NiSc in Pm$\bar{3}$m, at 4 GPa by r²SCAN+rVV10 => calculated VBM–CBM gap 0.00 eV
beta-trilithium antimonide, under uniaxial strain of +0.8% in the [110] direction by DFT (PBE) => hole conductivity effective mass (directional harmonic mean) 0.281 mₑ